Calculations on the product adduct in the gas-phase ligand-exchange reaction of RuCl4 with AlI3 to give RuCl3I and AlClI2 (total electron spin 0) with ωB97X-D3(BJ) (remark: a ground state's spin is unsure; spin-contaminated) yield an entropy difference ΔS vs. free reactants (298 K, 1 bar) of -172.1 J/(mol K).
Calculations on an O atom (bonded to C and Ru) of intact adsorbed Ru(acac)3 on bare Mo(110) surface (θ = 0.65 nm⁻²) with r2SCAN+rVV10 (remark: partly dissociated, with a bond stretched by over 18%; at best metastable, as a reacted form is lower) yield a bonded O–C distance of 1.27 Å, a bonded O–Ru distance of 2.08 Å and a height relative to the topmost heavy atom of the surface before adsorption of 4.2 Å.